Relaxed structures from a DFT study of Sc at the Σ3 (110) twist grain boundary in bcc Mo

They can include metastable forms and reference structures, such as a clean host or a free molecule. Learned potentials proposed many of the starting structures, and made any amorphous part.

A periodic cell (Mo155Sc), relaxed in r2SCAN with the first 24 atoms held:
156
Lattice="7.7178 5.4573 0 -7.7178 5.4573 0 -1.2939 -1.0299 29.1011" pbc="T T T"
Mo -3.859 4.106 0.008
Mo 3.859 4.106 0.008
Mo -3.859 6.834 0.008
Mo 3.859 6.834 0.008
Mo -1.278 2.285 0.075
Mo 1.276 3.164 0.08
Mo -1.278 5.014 0.075
Mo 6.44 5.014 0.075
Mo -6.442 5.892 0.08
Mo 1.276 5.893 0.08
Mo -1.278 7.742 0.075
Mo 1.276 8.621 0.08
Mo -3.873 1.317 26.81
Mo 1.288 2.204 26.816
Mo -3.873 4.046 26.81
Mo 3.845 4.046 26.81
Mo -6.43 4.932 26.816
Mo 1.288 4.933 26.816
Mo -3.873 6.774 26.81
Mo 1.288 7.661 26.816
Mo -1.293 0.379 26.88
Mo -1.293 3.108 26.88
Mo -1.293 5.836 26.88
Mo -1.293 8.565 26.88
Mo 0 1.353 2.284
Mo 2.575 2.268 2.271
Mo -2.574 3.172 2.269
Mo 0 4.082 2.284
Mo -5.143 4.996 2.27
Mo 2.575 4.996 2.271
Mo -2.574 5.9 2.27
Mo 5.144 5.9 2.27
Mo 0 6.81 2.283
Mo 2.575 7.725 2.27
Mo -2.573 8.629 2.269
Mo 0.001 9.539 2.284
Mo -1.288 2.259 4.497
Mo 1.288 3.162 4.497
Mo -3.859 4.076 4.491
Mo 3.859 4.076 4.492
Mo -1.287 4.987 4.496
Mo 6.43 4.987 4.496
Mo -6.43 5.892 4.497
Mo 1.288 5.891 4.496
Mo -3.858 6.805 4.49
Mo 3.86 6.805 4.491
Mo -1.288 7.716 4.496
Mo 1.288 8.62 4.496
Mo 0.001 1.337 6.722
Mo 2.574 2.249 6.726
Mo -2.574 3.158 6.723
Mo -0.001 4.068 6.722
Mo -5.142 4.977 6.723
Mo 2.576 4.977 6.722
Mo -2.577 5.888 6.723
Mo 5.143 5.887 6.724
Mo 0 6.795 6.723
Mo 2.574 7.704 6.723
Mo -2.576 8.617 6.723
Mo 0 9.524 6.723
Mo 1.291 3.146 8.947
Mo -1.287 4.972 8.949
Mo -1.289 7.701 8.949
Mo 1.285 8.605 8.947
Mo -1.287 2.247 8.954
Mo -3.861 4.059 8.952
Mo 3.86 4.06 8.958
Mo 6.429 4.973 8.951
Mo -6.432 5.876 8.952
Mo 1.285 5.873 8.951
Mo -3.857 6.787 8.957
Mo 3.857 6.786 8.953
Mo 0 1.322 11.166
Mo 2.574 2.235 11.182
Mo -2.581 3.129 11.166
Mo -0.005 4.055 11.175
Mo -5.146 4.964 11.166
Mo 2.577 4.967 11.179
Mo -2.576 5.873 11.166
Mo 5.148 5.869 11.182
Mo 0.001 6.787 11.161
Mo 2.571 7.69 11.17
Mo -2.572 8.597 11.183
Mo -0.006 9.504 11.167
Mo -1.237 4.945 13.317
Mo -1.275 2.251 13.386
Mo 1.298 3.103 13.377
Mo -3.894 4.038 13.393
Mo 3.86 4.054 13.439
Mo 6.438 4.968 13.386
Mo -6.45 5.84 13.362
Mo 1.289 5.85 13.372
Mo -3.861 6.774 13.443
Mo 3.859 6.781 13.444
Mo -1.282 7.676 13.388
Mo 1.266 8.573 13.369
Mo 0.017 1.322 15.683
Mo -5.113 3.158 15.74
Mo 0.084 4.038 15.676
Sc -2.554 5.038 15.707
Mo -5.176 5.905 15.746
Mo 2.589 5.879 15.748
Mo 0.018 6.793 15.682
Mo 0.015 9.516 15.674
Mo -2.574 2.212 15.758
Mo 2.587 3.159 15.756
Mo 5.142 4.994 15.757
Mo -2.573 7.801 15.763
Mo -1.277 3.153 17.933
Mo -6.427 4.979 17.948
Mo -3.845 6.788 17.949
Mo 1.295 7.707 17.941
Mo -1.267 0.412 17.958
Mo 1.29 2.25 17.966
Mo -3.867 4.052 17.994
Mo 3.86 4.077 17.973
Mo 1.295 4.976 17.951
Mo -1.255 5.892 17.987
Mo 3.869 6.788 17.956
Mo -1.275 8.616 17.952
Mo 0.003 1.329 20.165
Mo -2.56 2.234 20.176
Mo -5.139 3.146 20.16
Mo 2.576 3.142 20.172
Mo 0.007 4.049 20.174
Mo -2.564 4.968 20.175
Mo 5.153 4.97 20.173
Mo -5.146 5.881 20.181
Mo 2.571 5.877 20.173
Mo 0.002 6.785 20.156
Mo -2.571 7.703 20.175
Mo 0.008 9.509 20.165
Mo -1.283 0.407 22.408
Mo -3.857 1.324 22.395
Mo 1.284 2.225 22.404
Mo -1.284 3.136 22.407
Mo -3.856 4.051 22.398
Mo 3.861 4.052 22.401
Mo -6.43 4.953 22.391
Mo 1.282 4.955 22.394
Mo -1.287 5.865 22.405
Mo -3.856 6.779 22.4
Mo 1.284 7.682 22.406
Mo -1.283 8.593 22.403
Mo -0.004 1.311 24.618
Mo -2.573 2.216 24.621
Mo -5.149 3.132 24.607
Mo 2.569 3.133 24.608
Mo -7.723 4.043 24.625
Mo -0.005 4.042 24.622
Mo -2.573 4.945 24.618
Mo 5.145 4.946 24.618
Mo -5.148 5.859 24.611
Mo 2.571 5.858 24.615
Mo -0.004 6.77 24.619
Mo -2.573 7.673 24.621

A periodic cell (Mo155Sc), relaxed in r2SCAN with the first 24 atoms held:
156
Lattice="7.7178 5.4573 0 -7.7178 5.4573 0 -1.2939 -1.0299 29.1011" pbc="T T T"
Mo -3.859 4.106 0.008
Mo 3.859 4.106 0.008
Mo -3.859 6.834 0.008
Mo 3.859 6.834 0.008
Mo -1.278 2.285 0.075
Mo 1.276 3.164 0.08
Mo -1.278 5.014 0.075
Mo 6.44 5.014 0.075
Mo -6.442 5.892 0.08
Mo 1.276 5.893 0.08
Mo -1.278 7.742 0.075
Mo 1.276 8.621 0.08
Mo -3.873 1.317 26.81
Mo 1.288 2.204 26.816
Mo -3.873 4.046 26.81
Mo 3.845 4.046 26.81
Mo -6.43 4.932 26.816
Mo 1.288 4.933 26.816
Mo -3.873 6.774 26.81
Mo 1.288 7.661 26.816
Mo -1.293 0.379 26.88
Mo -1.293 3.108 26.88
Mo -1.293 5.836 26.88
Mo -1.293 8.565 26.88
Mo 0 1.362 2.286
Mo 2.575 2.277 2.269
Mo -2.574 3.182 2.272
Mo -0.001 4.091 2.283
Mo -5.143 5.005 2.272
Mo 2.575 5.006 2.271
Mo -2.572 5.911 2.265
Mo 5.144 5.91 2.27
Mo 0 6.819 2.286
Mo 2.573 7.733 2.266
Mo -2.574 8.638 2.271
Mo 0 9.549 2.284
Mo -1.287 2.277 4.498
Mo 1.288 3.182 4.496
Mo -3.859 4.094 4.482
Mo 3.858 4.093 4.488
Mo -1.289 5.004 4.501
Mo 6.429 5.005 4.497
Mo -6.432 5.911 4.497
Mo 1.288 5.911 4.494
Mo -3.862 6.82 4.494
Mo 3.861 6.825 4.495
Mo -1.289 7.733 4.496
Mo 1.288 8.64 4.499
Mo -0.001 1.366 6.721
Mo 2.577 2.282 6.719
Mo -2.574 3.185 6.737
Mo 0.003 4.1 6.72
Mo -5.146 5.003 6.738
Mo 2.575 5.004 6.724
Mo -2.579 5.91 6.726
Mo 5.139 5.906 6.716
Mo -0.001 6.823 6.725
Mo 2.577 7.735 6.728
Mo -2.577 8.642 6.723
Mo -0.005 9.546 6.72
Mo -1.314 2.29 8.91
Mo 3.857 4.095 8.944
Mo -6.408 5.9 8.91
Mo 1.292 5.92 8.95
Mo 1.288 3.187 8.96
Mo -3.861 4.095 8.966
Mo -1.289 5.015 8.958
Mo 6.426 5.003 8.96
Mo -3.856 6.824 8.958
Mo 3.853 6.824 8.958
Mo -1.295 7.728 8.95
Mo 1.286 8.633 8.956
Sc -0.001 1.367 11.173
Mo 2.618 2.3 11.181
Mo -2.574 3.179 11.188
Mo -0.009 4.144 11.174
Mo -5.148 5.012 11.188
Mo 2.582 5.02 11.188
Mo -2.58 5.913 11.188
Mo 5.098 5.891 11.182
Mo -0.002 6.827 11.173
Mo 2.576 7.735 11.189
Mo -2.586 8.629 11.188
Mo 0.005 9.507 11.173
Mo -1.313 2.295 13.436
Mo 1.271 3.164 13.378
Mo -1.276 5.033 13.383
Mo 6.442 5.04 13.374
Mo -6.411 5.913 13.438
Mo 1.28 5.909 13.398
Mo -1.284 7.751 13.392
Mo 1.272 8.628 13.388
Mo -3.862 4.082 13.458
Mo 3.855 4.081 13.473
Mo -3.854 6.811 13.458
Mo 3.85 6.809 13.459
Mo -0.006 1.313 15.696
Mo -0.003 4.041 15.694
Mo -2.58 4.939 15.746
Mo 5.135 4.941 15.745
Mo -0.006 6.77 15.691
Mo -0.007 9.5 15.693
Mo -2.595 2.223 15.763
Mo -5.149 3.099 15.755
Mo 2.571 3.096 15.753
Mo -5.136 5.814 15.766
Mo 2.577 5.827 15.765
Mo -2.589 7.671 15.758
Mo -1.294 0.387 17.949
Mo 1.282 2.209 17.949
Mo -1.289 8.572 17.95
Mo -1.289 3.114 17.952
Mo -3.863 4.024 17.963
Mo 3.855 4.024 17.96
Mo -6.441 4.941 17.952
Mo 1.278 4.939 17.95
Mo -1.29 5.843 17.95
Mo -3.861 6.754 17.964
Mo 3.852 6.751 17.965
Mo 1.278 7.669 17.95
Mo -0.007 1.299 20.166
Mo -2.575 2.212 20.173
Mo -5.153 3.115 20.171
Mo 2.565 3.115 20.171
Mo -0.006 4.028 20.164
Mo -2.575 4.94 20.172
Mo 5.142 4.939 20.172
Mo -5.153 5.843 20.172
Mo 2.566 5.843 20.17
Mo -0.007 6.756 20.165
Mo -2.576 7.668 20.171
Mo -0.008 9.485 20.164
Mo -1.292 0.389 22.405
Mo -3.864 1.302 22.399
Mo 1.277 2.206 22.398
Mo -1.292 3.118 22.405
Mo -3.863 4.031 22.4
Mo 3.854 4.03 22.398
Mo -6.441 4.934 22.399
Mo 1.277 4.934 22.398
Mo -1.291 5.847 22.405
Mo -3.864 6.759 22.399
Mo 1.277 7.663 22.398
Mo -1.292 8.575 22.405
Mo -0.008 1.303 24.62
Mo -2.576 2.205 24.62
Mo -5.153 3.121 24.609
Mo 2.565 3.121 24.609
Mo -7.726 4.031 24.62
Mo -0.008 4.031 24.62
Mo -2.577 4.934 24.62
Mo 5.141 4.934 24.62
Mo -5.153 5.85 24.608
Mo 2.565 5.849 24.608
Mo -0.008 6.76 24.619
Mo -2.577 7.663 24.619

A periodic cell (Mo155Sc), relaxed in r2SCAN with the first 24 atoms held:
156
Lattice="7.7178 5.4573 0 -7.7178 5.4573 0 -1.2939 -1.0299 29.1011" pbc="T T T"
Mo -3.859 4.106 0.008
Mo 3.859 4.106 0.008
Mo -3.859 6.834 0.008
Mo 3.859 6.834 0.008
Mo -1.278 2.285 0.075
Mo 1.276 3.164 0.08
Mo -1.278 5.014 0.075
Mo 6.44 5.014 0.075
Mo -6.442 5.892 0.08
Mo 1.276 5.893 0.08
Mo -1.278 7.742 0.075
Mo 1.276 8.621 0.08
Mo -3.873 1.317 26.81
Mo 1.288 2.204 26.816
Mo -3.873 4.046 26.81
Mo 3.845 4.046 26.81
Mo -6.43 4.932 26.816
Mo 1.288 4.933 26.816
Mo -3.873 6.774 26.81
Mo 1.288 7.661 26.816
Mo -1.293 0.379 26.88
Mo -1.293 3.108 26.88
Mo -1.293 5.836 26.88
Mo -1.293 8.565 26.88
Mo 0 1.365 2.283
Mo 2.575 2.279 2.273
Mo -2.575 3.181 2.265
Mo -0.001 4.093 2.285
Mo -5.143 5.008 2.27
Mo 2.574 5.008 2.27
Mo -2.574 5.912 2.272
Mo 5.144 5.913 2.271
Mo 0 6.823 2.279
Mo 2.574 7.737 2.272
Mo -2.575 8.64 2.27
Mo -0.001 9.55 2.285
Mo -1.287 2.284 4.501
Mo 1.288 3.185 4.497
Mo -3.86 4.1 4.495
Mo 3.858 4.099 4.491
Mo -1.289 5.01 4.49
Mo 6.429 5.01 4.494
Mo -6.432 5.913 4.496
Mo 1.286 5.913 4.499
Mo -3.862 6.827 4.493
Mo 3.859 6.828 4.49
Mo -1.291 7.736 4.501
Mo 1.285 8.641 4.495
Mo -0.006 1.365 6.717
Mo 2.573 2.281 6.721
Mo -2.575 3.196 6.728
Mo 0 4.101 6.737
Mo -5.15 5.003 6.722
Mo 2.578 5.015 6.721
Mo -2.581 5.92 6.735
Mo 5.141 5.922 6.723
Mo -0.004 6.826 6.728
Mo 2.574 7.739 6.726
Mo -2.575 8.656 6.716
Mo -0.003 9.558 6.724
Mo 1.26 3.202 8.911
Mo 6.426 5.017 8.94
Mo -3.839 6.819 8.915
Mo -1.296 2.288 8.953
Mo -3.864 4.097 8.962
Mo 3.858 4.106 8.965
Mo -1.29 5.015 8.963
Mo -6.436 5.919 8.962
Mo 1.285 5.927 8.956
Mo 3.862 6.841 8.954
Mo -1.287 7.744 8.951
Mo 1.277 8.642 8.95
Mo -0.053 1.362 11.173
Sc 2.572 2.298 11.193
Mo -2.579 3.193 11.189
Mo 0.002 4.106 11.176
Mo -5.149 4.979 11.186
Mo 2.567 5.069 11.181
Mo -2.583 5.924 11.184
Mo 5.148 5.931 11.189
Mo -0.008 6.837 11.176
Mo 2.571 7.748 11.187
Mo -2.533 8.672 11.181
Mo -0.016 9.553 11.177
Mo -1.282 2.313 13.389
Mo 1.254 3.201 13.439
Mo -1.284 5.042 13.382
Mo 6.438 5.041 13.405
Mo -6.443 5.914 13.386
Mo 1.272 5.921 13.386
Mo -1.279 7.769 13.389
Mo 1.269 8.637 13.395
Mo -3.862 4.083 13.457
Mo 3.855 4.081 13.454
Mo -3.838 6.8 13.505
Mo 3.859 6.82 13.458
Mo -0.011 1.305 15.7
Mo -0.005 4.033 15.677
Mo -0.004 6.767 15.686
Mo -0.008 9.494 15.692
Mo -2.588 2.204 15.751
Mo -5.144 3.092 15.761
Mo 2.58 3.088 15.773
Mo -2.586 4.932 15.751
Mo 5.124 4.931 15.751
Mo -5.15 5.819 15.768
Mo 2.569 5.819 15.756
Mo -2.581 7.659 15.757
Mo -1.293 0.379 17.949
Mo -1.29 5.833 17.948
Mo 1.277 7.661 17.949
Mo -1.292 8.566 17.949
Mo 1.274 2.207 17.95
Mo -1.294 3.107 17.951
Mo -3.864 4.015 17.962
Mo 3.853 4.017 17.96
Mo -6.44 4.933 17.951
Mo 1.277 4.933 17.95
Mo -3.863 6.742 17.964
Mo 3.853 6.745 17.961
Mo -0.008 1.293 20.166
Mo -2.577 2.205 20.172
Mo -5.153 3.109 20.171
Mo 2.564 3.109 20.171
Mo -0.008 4.022 20.165
Mo -2.576 4.934 20.173
Mo 5.141 4.934 20.172
Mo -5.154 5.838 20.171
Mo 2.564 5.838 20.17
Mo -0.009 6.751 20.165
Mo -2.576 7.662 20.171
Mo -0.008 9.479 20.165
Mo -1.293 0.385 22.404
Mo -3.864 1.298 22.399
Mo 1.276 2.201 22.399
Mo -1.292 3.114 22.405
Mo -3.865 4.027 22.399
Mo 3.853 4.027 22.399
Mo -6.442 4.93 22.398
Mo 1.276 4.931 22.398
Mo -1.292 5.843 22.405
Mo -3.864 6.756 22.399
Mo 1.276 7.659 22.398
Mo -1.292 8.571 22.405
Mo -0.009 1.301 24.62
Mo -2.577 2.203 24.619
Mo -5.154 3.119 24.608
Mo 2.564 3.119 24.609
Mo -7.726 4.029 24.619
Mo -0.009 4.029 24.619
Mo -2.577 4.932 24.62
Mo 5.141 4.932 24.62
Mo -5.153 5.848 24.609
Mo 2.564 5.847 24.608
Mo -0.009 6.758 24.619
Mo -2.577 7.661 24.619

A periodic cell (Mo155Sc), relaxed in r2SCAN with the first 24 atoms held:
156
Lattice="7.7178 5.4573 0 -7.7178 5.4573 0 -1.2939 -1.0299 29.1011" pbc="T T T"
Mo -3.859 4.106 0.008
Mo 3.859 4.106 0.008
Mo -3.859 6.834 0.008
Mo 3.859 6.834 0.008
Mo -1.278 2.285 0.075
Mo 1.276 3.164 0.08
Mo -1.278 5.014 0.075
Mo 6.44 5.014 0.075
Mo -6.442 5.892 0.08
Mo 1.276 5.893 0.08
Mo -1.278 7.742 0.075
Mo 1.276 8.621 0.08
Mo -3.873 1.317 26.81
Mo 1.288 2.204 26.816
Mo -3.873 4.046 26.81
Mo 3.845 4.046 26.81
Mo -6.43 4.932 26.816
Mo 1.288 4.933 26.816
Mo -3.873 6.774 26.81
Mo 1.288 7.661 26.816
Mo -1.293 0.379 26.88
Mo -1.293 3.108 26.88
Mo -1.293 5.836 26.88
Mo -1.293 8.565 26.88
Mo -0.001 1.365 2.284
Mo 2.574 2.28 2.271
Mo -2.575 3.183 2.27
Mo -0.001 4.093 2.284
Mo -5.143 5.009 2.27
Mo 2.575 5.008 2.27
Mo -2.574 5.912 2.271
Mo 5.144 5.912 2.271
Mo 0 6.822 2.284
Mo 2.574 7.737 2.271
Mo -2.574 8.641 2.27
Mo -0.001 9.551 2.284
Mo -1.289 2.282 4.497
Mo 1.286 3.186 4.496
Mo -3.86 4.098 4.492
Mo 3.857 4.098 4.491
Mo -1.289 5.011 4.497
Mo 6.429 5.011 4.497
Mo -6.432 5.914 4.496
Mo 1.286 5.915 4.496
Mo -3.86 6.827 4.491
Mo 3.858 6.827 4.492
Mo -1.289 7.739 4.497
Mo 1.286 8.643 4.496
Mo -0.003 1.373 6.724
Mo 2.572 2.281 6.725
Mo -2.578 3.193 6.723
Mo -0.003 4.102 6.724
Mo -5.145 5.01 6.725
Mo 2.573 5.011 6.725
Mo -2.578 5.922 6.723
Mo 5.139 5.922 6.723
Mo -0.003 6.83 6.724
Mo 2.573 7.739 6.725
Mo -2.578 8.651 6.723
Mo -0.003 9.559 6.724
Mo 1.284 8.65 8.95
Mo -1.292 2.289 8.952
Mo 1.284 3.193 8.95
Mo -3.863 4.105 8.956
Mo 3.855 4.105 8.956
Mo -1.291 5.018 8.952
Mo 6.426 5.017 8.951
Mo -6.435 5.922 8.95
Mo 1.284 5.922 8.951
Mo -3.863 6.833 8.956
Mo 3.854 6.833 8.957
Mo -1.292 7.746 8.951
Mo -0.006 1.382 11.164
Mo 2.567 2.29 11.178
Mo -2.58 3.194 11.177
Mo -0.005 4.11 11.165
Mo -5.152 5.018 11.176
Mo 2.567 5.018 11.178
Mo -2.582 5.921 11.178
Mo 5.139 5.923 11.179
Mo -0.004 6.842 11.163
Mo 2.571 7.75 11.18
Mo -2.579 8.652 11.176
Mo -0.004 9.568 11.164
Mo -1.285 2.313 13.373
Mo 1.266 3.19 13.375
Mo 3.854 4.089 13.437
Mo -1.276 5.045 13.358
Mo 6.437 5.04 13.368
Mo -6.445 5.916 13.375
Mo 1.28 5.918 13.37
Mo -3.868 6.82 13.429
Mo 3.857 6.816 13.444
Mo -1.287 7.771 13.362
Mo 1.274 8.645 13.377
Mo -3.861 4.092 13.452
Mo 0.02 6.781 15.625
Mo -0.002 1.304 15.671
Mo -2.588 2.196 15.739
Mo -5.147 3.086 15.748
Mo 2.574 3.086 15.725
Mo -0.004 4.042 15.675
Mo -2.607 4.916 15.689
Mo 5.125 4.935 15.73
Mo -5.147 5.814 15.739
Mo 2.576 5.817 15.74
Mo -2.587 7.66 15.74
Mo -0.006 9.498 15.671
Mo -1.29 0.376 17.941
Mo 1.286 2.195 17.938
Mo -1.294 3.055 17.945
Mo -3.857 4.018 17.949
Mo 3.842 4.028 17.949
Mo -6.44 4.931 17.938
Mo 1.324 4.911 17.945
Sc -1.289 5.826 17.933
Mo 3.85 6.745 17.949
Mo 1.271 7.659 17.943
Mo -1.291 8.603 17.94
Mo -3.913 6.763 17.952
Mo -0.001 1.283 20.167
Mo -2.575 2.198 20.167
Mo -5.152 3.109 20.16
Mo 2.564 3.107 20.181
Mo -0.006 4.019 20.158
Mo -2.6 4.924 20.21
Mo 5.135 4.941 20.172
Mo -5.158 5.836 20.169
Mo 2.568 5.837 20.171
Mo 0.017 6.761 20.205
Mo -2.577 7.663 20.161
Mo -0.01 9.485 20.16
Mo -1.292 0.384 22.404
Mo -3.866 1.302 22.395
Mo 1.277 2.201 22.399
Mo -1.287 3.108 22.408
Mo -3.862 4.026 22.386
Mo 3.853 4.026 22.399
Mo -6.439 4.925 22.394
Mo 1.28 4.923 22.405
Mo -1.293 5.843 22.408
Mo -3.868 6.763 22.406
Mo 1.273 7.66 22.386
Mo -1.298 8.576 22.406
Mo -0.008 1.298 24.62
Mo -2.577 2.206 24.616
Mo -5.153 3.119 24.617
Mo 2.565 3.119 24.613
Mo -7.725 4.027 24.616
Mo -0.009 4.028 24.621
Mo -2.576 4.933 24.619
Mo 5.14 4.934 24.62
Mo -5.151 5.844 24.604
Mo 2.562 5.85 24.604
Mo -0.01 6.757 24.619
Mo -2.577 7.662 24.62

A slab (Mo155Sc), relaxed in r2SCAN with the first 24 atoms held:
156
Lattice="7.7178 5.4573 0 -7.7178 5.4573 0 0 0 39.62" pbc="T T F"
Mo 1.286 2.173 17.513
Mo -3.873 4.019 17.513
Mo 3.845 4.019 17.513
Mo -6.432 4.901 17.513
Mo 1.286 4.902 17.513
Mo -3.873 6.747 17.513
Mo 3.845 6.748 17.513
Mo 1.286 7.63 17.513
Mo -1.294 3.096 17.575
Mo -1.294 5.824 17.575
Mo 6.424 5.825 17.575
Mo -1.294 8.553 17.575
Mo 2.565 3.096 19.814
Mo -5.153 5.824 19.814
Mo 2.565 5.825 19.814
Mo 2.565 8.553 19.814
Mo -0.017 2.171 19.882
Mo -2.57 4.021 19.882
Mo 5.148 4.021 19.882
Mo -0.017 4.9 19.882
Mo -2.57 6.75 19.882
Mo 5.148 6.75 19.882
Mo -0.017 7.628 19.882
Mo -0.017 10.357 19.882
Mo -0.008 1.278 6.501
Mo -2.579 2.185 6.501
Mo 2.565 3.096 6.502
Mo -0.008 4.007 6.501
Mo -2.579 4.914 6.501
Mo 5.138 4.913 6.501
Mo -5.153 5.825 6.502
Mo 2.565 5.824 6.501
Mo -0.008 6.736 6.501
Mo -2.579 7.642 6.501
Mo 2.565 8.553 6.502
Mo -0.008 9.464 6.501
Mo 1.279 2.186 8.62
Mo -1.294 3.096 8.621
Mo -3.866 4.006 8.62
Mo 3.852 4.006 8.62
Mo -6.439 4.915 8.62
Mo 1.279 4.915 8.62
Mo -1.294 5.825 8.621
Mo 6.424 5.825 8.621
Mo -3.866 6.734 8.62
Mo 3.852 6.734 8.62
Mo 1.279 7.644 8.62
Mo -1.294 8.553 8.621
Mo -0.008 1.277 10.858
Mo -2.579 2.187 10.858
Mo 2.565 3.096 10.859
Mo -0.009 4.005 10.858
Mo -2.579 4.915 10.858
Mo 5.139 4.915 10.858
Mo -5.153 5.825 10.859
Mo 2.565 5.825 10.859
Mo -0.008 6.734 10.858
Mo -2.579 7.644 10.858
Mo 2.565 8.553 10.859
Mo -0.009 9.463 10.858
Mo 1.277 2.183 13.091
Mo -1.294 3.096 13.097
Mo -3.864 4.008 13.091
Mo 3.853 4.008 13.091
Mo -6.44 4.912 13.091
Mo 1.277 4.912 13.091
Mo -1.294 5.825 13.097
Mo 6.424 5.825 13.097
Mo -3.864 6.737 13.091
Mo 3.853 6.737 13.091
Mo 1.277 7.641 13.091
Mo -1.294 8.553 13.097
Mo -0.009 1.279 15.316
Mo -2.578 2.184 15.316
Mo 2.565 3.096 15.305
Mo -0.009 4.008 15.316
Mo -2.578 4.913 15.316
Mo 5.139 4.913 15.316
Mo -5.152 5.825 15.304
Mo 2.565 5.825 15.304
Mo -0.009 6.736 15.316
Mo -2.578 7.641 15.316
Mo 2.565 8.553 15.304
Mo -0.009 9.465 15.316
Mo 1.281 1.28 22.076
Mo -1.294 3.096 22.089
Mo 1.281 4.008 22.081
Mo -3.868 4.912 22.076
Mo 3.849 4.911 22.075
Mo -1.294 5.824 22.091
Mo 6.424 5.825 22.091
Mo 1.282 6.738 22.076
Mo -3.869 7.641 22.079
Mo 3.85 7.641 22.081
Mo -1.294 8.553 22.089
Mo 1.281 9.466 22.08
Mo -0.007 2.184 24.306
Mo 2.564 3.095 24.298
Mo -2.581 4.008 24.306
Mo 5.137 4.009 24.306
Mo -0.004 4.914 24.3
Mo -5.152 5.825 24.302
Mo 2.565 5.825 24.302
Mo -2.582 6.736 24.303
Mo 5.135 6.735 24.3
Mo -0.006 7.64 24.307
Mo 2.566 8.555 24.298
Mo -0.005 10.371 24.303
Mo 1.283 1.274 26.539
Mo -1.294 3.096 26.523
Mo 1.279 4 26.537
Mo -3.87 4.918 26.539
Mo 3.85 4.915 26.53
Mo -1.296 5.822 26.54
Mo 6.427 5.827 26.54
Mo 1.28 6.735 26.53
Mo -3.869 7.643 26.536
Mo 3.852 7.649 26.537
Mo -1.294 8.553 26.531
Mo 1.281 9.463 26.536
Mo 2.565 5.825 28.749
Mo -0.005 2.184 28.779
Mo 2.568 3.094 28.763
Mo -2.582 4.008 28.779
Mo 5.137 4 28.763
Mo -0.012 4.91 28.756
Mo -5.152 5.825 28.768
Mo -2.583 6.74 28.761
Mo 5.142 6.74 28.756
Mo -0.006 7.649 28.763
Mo 2.562 8.556 28.763
Mo -0.004 10.367 28.761
Mo 1.268 1.276 31.002
Mo -1.294 3.096 31.008
Mo 1.286 4.014 30.997
Mo -3.855 4.916 31.002
Mo 3.859 4.92 30.977
Mo -1.286 5.836 30.997
Mo 6.417 5.814 30.997
Mo 1.271 6.73 30.977
Mo -3.882 7.621 31.041
Mo 3.845 7.636 30.997
Mo -1.294 8.553 30.974
Mo 1.295 9.486 31.041
Mo -0.008 2.182 33.111
Mo 2.548 3.196 33.12
Mo -2.579 4.01 33.111
Mo 5.132 4.032 33.145
Mo -0.007 4.927 33.122
Mo 2.565 5.825 33.12
Mo 5.137 6.722 33.123
Mo -2.466 6.777 33.124
Mo -0.002 7.618 33.145
Mo 2.582 8.453 33.12
Mo -0.122 10.33 33.124
Sc -5.152 5.825 33.525
